Computed values

individual tungsten atom adsorbed on the (111) surface of rhodium under an equibiaxial compressive strain of 3%; transition-state theory on r²SCAN+rVV10 with PBEsol's prefactor (remark: not checked against measurements; the slab's magnetism may be an artefact); site-to-site jump frequency per path along the easiest direction at 25 °C: 4e+06 s⁻¹; site-to-site jump frequency per path along the easiest direction at 100 °C: 6e+07 s⁻¹; site-to-site jump frequency per path along the easiest direction at 250 °C: 1.3e+09 s⁻¹; site-to-site jump frequency per path along the easiest direction at 400 °C: 7.4e+09 s⁻¹
amorphous In-Ga-Zn oxide (In:Ga:Zn = 1:1:2), In atom (bonded to 6 O at 2.07 to 2.27 Å), defect-free, quenched sample 8; DFT (r2SCAN) (remark: such values missed their lab check, which had only other elements; a learned potential made the glass); C_Q(¹¹⁵In): -159 MHz; asymmetry parameter η of the electric field gradient tensor: 0.85
elementary step AlH3F* + RuF4* → RuHF4* + AlH2F* on Al/Ru-terminated RuAl(110); optB88-vdW//rev-vdW-DF2 (remark: the same calculation in rev-vdW-DF2 missed its lab check; the path may rise further; only an estimate, as no saddle converged; further bonds break past the saddle); activation barrier from reactants adsorbed at infinite separation: 0.47 eV
a rearranged form of bare monoclinic ZrO2(001), after replacing 0.9 O per nm² by 2 Cl each, 1.07 nm² cell; r²SCAN+rVV10; broken back-bond count per simulation cell: 0
CHCHCCHCH2CHC(ads) → CCHCH2CHCCHC(ads) + H(ads) on the Pt(111) surface; r²SCAN+rVV10//rev-vdW-DF2 (remark: not checked against measurements); ΔE_rxn (species adsorbed separately): 0.07 eV
4H-carborundum, Si-site P complexed with a Si monovacancy, 4H polytype, charge -1, Cs symmetry, local vibrational mode: the 2nd highest of 2, mostly of atoms other than the defect's P, in a phonon gap; DFT (r2SCAN) (remark: its lab check passed, but had no case like this); harmonic frequency: 718 cm-1
gaseous GaH(hmds), name: (bis(trimethylsilyl)amido)hydridogallium; ωB97M-V//ωB97X-D3(BJ) (remark: not checked against measurements); ionization energy (adiabatic): 5.83 eV
gallium zinc oxide (amorphous, 5 Ga per 1 Zn), Ga atom (bonded to 4 O at 1.77 to 1.93 Å), undefected host, quenched structure no. 3; HSE06 on r²SCAN geometries (remark: such values missed their lab check; a learned potential made the glass); ⁷¹Ga QCC (C_Q): -34.5 MHz
indium zinc oxide (amorphous, 1 In per 2 Zn), Zn atom (bonded to 4 O at 1.90 to 2.02 Å), undefected host, quenched structure no. 6; HSE06 on r²SCAN geometries (remark: such values missed their lab check; a learned potential made the glass); nuclear quadrupole coupling constant C_Q of ⁶⁷Zn: 21.9 MHz
hydroxylated monoclinic HfO2(-111), with 2.3 terminal OH and 2.3 bridging OH per nm², band of the umbrella of CH3 bonded to Al and Hf (one mode per cell) at the reacting site after the step O-H* + AlMe3 → O-AlMe2* + CH4, 1.3 nm² cell; rev-vdW-DF2 (remark: not checked against measurements; the product may have lower forms); IR intensity per cell with the field normal to the surface: 1.7 km/mol
TiSi2(131) surface step CH3CH(CH3)O(ad) → CH3CHCH3(ad) + O(ad) (Strukturbericht C54, Si/Ti-terminated, cell edges a < b < c); optB88-vdW//rev-vdW-DF2 (remark: the same calculation in rev-vdW-DF2 missed its lab check); E_a from the adsorbed reactant: 1.03 eV
uncovered (110) face of molybdenum, Nb atom (in Cl2Nb; bonded to 2 Cl, and to 4 Mo of the surface) of reacted NbCl5 (split into Cl2Nb (on Mo) and 3 × Cl (on Mo)), surface coverage 0.89 nm⁻²; RPBE ΔSCF on r²SCAN+rVV10 geometries (remark: not checked against measurements; other products may be lower; less sure for a transition metal in a compound); shift in Nb 3d5/2 core ionisation energy (binding energy plus adsorbate-free surface work function) relative to niobium attached to 5 Cl in NbCl5 gas: -6.45 eV
clean Au(111) single-crystal surface, ordered monolayer of the phosphonic acid C11H26NO3P (R-PO(OH)2 → RPO3H* + ½ H2, R = 11-aminoundecyl), packing density 3.92 molecules/nm², 2 per supercell; rev-vdW-DF2 (remark: this kind of calculation missed its lab check; without the herringbone reconstruction); SAM thickness (uncoated surface's top atom to molecules' top atom, H atoms excluded): 13.4 Å
gas-phase Mo(CH3)Cl3 + Al(CH3)3 ligand-exchange product complex before dissociation into Mo(CH3)2Cl2 and Al(CH3)2Cl, 2S+1 = 3; PBE0-D3(BJ)//ωB97X-D3(BJ) (remark: not checked against measurements); relative enthalpy at 298 K (vs. separated reactants): -136.4 kJ mol⁻¹
c-boron monoarsenide, P interstitial, defect charge of -1; PBEsol (partly with r²SCAN force constants) + T-matrix (remark: not checked against measurements; from a small supercell, whose images affect the defect strongly); f_res,min from the phonon scattering phase shifts, sharp or broad resonance: 3.6 THz
α-cristobalite SiO2(101) with 4.9 single silanols per nm², reaction O-BCl(OH)* + H2O → O-B(OH)2* + HCl (co-reactant's ligand exchange; following O-H* + BCl3 → O-BCl2* + HCl and then O-BCl2* + H2O → O-BCl(OH)* + HCl; the grafted B is bonded to one O of the surface), 1.63 nm² cell; transition-state theory on rev-vdW-DF2//r²SCAN+rVV10 (remark: r2SCAN+rVV10 missed its lab check on barriers); log10 of the number of barrier crossings per second per free site from the gas at 1 Torr and 200 °C: 4.9; log10 of the number of barrier crossings per second per free site from the gas at 1 Torr and 300 °C: 4.3; log10 of the number of barrier crossings per second per free site from the gas at 1 Torr and 400 °C: 3.8; decadic logarithm of the unimolecular rate constant (s⁻¹) for reaction of the adsorbed complex at 100 °C: 8.5; decadic logarithm of the unimolecular rate constant (s⁻¹) for reaction of the adsorbed complex at 200 °C: 9.3; decadic logarithm of the unimolecular rate constant (s⁻¹) for reaction of the adsorbed complex at 300 °C: 9.8